Calculated properties

formula & symmetry & system & method & remark & γ$_{surf}$ [J/m^2] \\
\hline
Fe3B2 & P4/mbm & (301) surface & r2SCAN & - & 2.80 \\
MgBe2S3 & Cmc21 & (310) surface & r2SCAN+rVV10 & - & 0.72 \\
yttrium aluminium monoclinic (Y$_{4}$Al$_{2}$O$_{9}$) & - & (001) slab & r2SCAN & - & 1.40 \\
Zn3CrN4 & Pmn21 & (230) surface, no spin & r2SCAN & - & 1.13 \\
C15b CaMgNi$_{4}$ & - & (110) slab & r2SCAN & - & 1.52 \\
Y$_{6}$Pt$_{7}$Zn intermetallic & R$\bar{3}$ & (4$\bar{3}$$\bar{1}$1) slab & r2SCAN & - & 1.18 \\
Ti$_{6}$C$_{2}$O & P4$_{2}$/mnm & (210) slab & r2SCAN & - & 2.41 \\
cesium beryllium phosphide (CsBe$_{4}$P$_{3}$) & P4/mmm & (001) slab & r2SCAN & - & 0.29 \\
thallium gallium selenide (TlGaSe$_{2}$) & I4/mcm & (110) slab & r2SCAN+rVV10 & - & 0.29 \\
scandium aluminum oxide (ScAl$_{7}$O$_{12}$) & Pc & (100) slab & r2SCAN & - & 1.69 \\
MgRh$_{2}$IrSnGe & Pnma & (102) slab & r2SCAN & - & 1.39 \\
lutetium zirconium nitride (Lu$_{6}$Zr$_{13}$N$_{20}$) & I4/m & (001) slab & r2SCAN & - & 1.48 \\
sulvanite Cu$_{3}$NbS$_{4}$ & P$\bar{4}$3m & (100) slab, alternate slab termination & r2SCAN & may be polar & 0.70 \\
LiGaSiO$_{4}$ & Imma & (211) slab & r2SCAN & - & 1.29 \\
copper beryllium aluminum oxide (CuBe$_{3}$AlO$_{5}$) & P6$_{3}$mc & (11$\bar{2}$0) slab & r2SCAN & - & 1.51 \\
HfO2 & Pa-3 & (312) surface & r2SCAN & perhaps lowered by a distortion & 1.23 \\
Cu4Zn & I4/mmm & (107) surface & r2SCAN+rVV10 & - & 1.80 \\
Ag3Au6Zn & P21/m & (311) surface & r2SCAN & - & 0.90 \\
Li$_{2}$NiAl intermetallic & F$\bar{4}$3m & (331) slab, nonmagnetic calculation & r2SCAN & - & 1.03 \\
CsB$_{2}$C$_{4}$N & Amm2 & (100) slab & r2SCAN+rVV10 & - & 0.43 \\
cesium potassium yttrium hydride (Cs$_{2}$KYH$_{6}$) & Fm$\bar{3}$m & (100) slab & r2SCAN & - & 0.30 \\
VO[BO2F(OH)] & P-1 & (110) surface & r2SCAN+U+rVV10 & perhaps lowered by a distortion & 0.24 \\
Cu2CdSiTeSe3 & Cm & (010) surface & r2SCAN & - & 0.49 \\
ordered CoAs$_{0.5}$P$_{1.5}$ & P2$_{1}$ & (001) slab, nonmagnetic calculation & r2SCAN & may be polar & 1.37 \\
NbNi4As2 & P42/mnm & (201) surface, no spin & r2SCAN & - & 1.62 \\
Sr4Nb5O15 & C2/m & (40-1) surface & r2SCAN & - & 1.19 \\
CsSiF$_{5}$ & R3m & (11$\bar{2}$0) slab & r2SCAN+rVV10 & - & 0.23 \\
Au$_{2}$InBi$_{2}$ intermetallic & P6$_{3}$/mmc & (20$\bar{2}$1) slab & r2SCAN+rVV10 & - & 0.65 \\
lithium magnesium nickel oxide (Li$_{2}$MgNi$_{3}$O$_{8}$) & R$\bar{3}$m & (10$\bar{1}$4) slab, nonmagnetic calculation & r2SCAN & may be polar & 1.83 \\
MgGa2SnN4 & P-421c & (102) surface & r2SCAN & - & 2.25 \\
Ba$_{2}$MnPd$_{2}$ intermetallic & P$\bar{3}$m1 & (0001) slab & r2SCAN+rVV10 & - & 0.28 \\
MgPtCd intermetallic & F$\bar{4}$3m & (111) slab & r2SCAN & - & 0.78 \\